Computed values

TiVSi₄ (F222, #22), biaxially strained by +3% in the (001) plane by vdW-DF2 -> electronic density of states near the Fermi level (within about 0.2 eV) 0.362 states/eV per atom
SbBSe (R-3m) by optB88-vdW -> electronic density of states near the Fermi level (within about 0.2 eV) 0.137 states/eV per atom
Ni₂Co₃IrRu₂ (Pmmm, #47) by LDA -> electronic density of states near the Fermi level (within about 0.2 eV) 1.388 states/eV per atom, spin polarisation near the Fermi level -12.59 %, max. atomic spin moment ms 1.318 μ_B
AlIr₃ (I4/mcm, #140), under biaxial strain of +2% in the (001) plane, other dimensions fixed by r²SCAN -> electronic density of states near the Fermi level (within about 0.2 eV) 0.756 states/eV per atom, strain energy Es 22.61 meV per atom, average in-plane stress (tensile positive) 12.08 GPa
In₄Mn₃PdY₂ (P-4m2, #115) by HSE06 -> electronic density of states near the Fermi level (within about 0.2 eV) 0.397 states/eV per atom, spin polarisation near the Fermi level -1.70 %, max. atomic spin moment ms 4.550 μ_B
Al₄RhCu (Cmmm, #65) by LAK -> electronic density of states near the Fermi level (within about 0.2 eV) 0.119 states/eV per atom
SnPSe₂ (P2₁/m, #11) by HSE06 -> electronic density of states near the Fermi level (within about 0.2 eV) 0.275 states/eV per atom
AuPrO₃ (R-3c, #167), in the PrCuO₃ lattice by SOGGA -> electronic density of states near the Fermi level (within about 0.2 eV) 1.280 states/eV per atom, spin polarisation near the Fermi level 87.84 %, max. atomic spin moment ms 1.785 μ_B